Simulation summary

rev-vdW-DF2 gives adsorbed AlCl₃ on Al-terminated Al₃Ta(110) carrying 8.6 pre-adsorbed F per nm² (lateral cell area: 1.4 nm²) (remark: the surface itself rearranges) a Bader charge on the adsorbate (net) of 0.00 e, an adsorbate-induced work function change of 0.27 eV and a highest adsorbate normal-mode frequency (harmonic approximation) of 585 1/cm.
rev-vdW-DF2 predicts that Si<sub>2</sub>H<sub>6</sub>* on Si-terminated PtSi(011) (b < a < c) at a preadsorbed F coverage of 5.1 nm⁻² (1.58 nm² cell) (remark: it may split as it lands) has a Bader charge on the adsorbate (net) of 0.16 e, an adsorbate-induced work function change of -0.45 eV and a highest adsorbate normal-mode frequency (harmonic approximation) of 2191 1/cm.